{"compound": "Ag3Al2GaLi3Sc3", "space_group": "Imm2, orthorhombic", "method": "r2SCAN-L", "E_mix (ref. LiScAgAl and LiScAgGa, both F-43m) [meV atom⁻¹]": -0.373}